{"compound": "gaseous IrF3Cl⁻", "system": "triplet, anion of: chlorotrifluoroiridium", "method": "ωB97X-D3(BJ)", "maximum F–Ir–F valence angle [degrees]": 178}